Computed values

intragranular diffusion of C in bulk Ir; r2SCAN+rVV10 (remark: the same calculation in r2SCAN missed its lab check); relative stability of substitutional C (energy above the lowest-energy C state there) 0.72 eV; excess energy of C on an interstitial site over the most favorable C configuration there 0.00 eV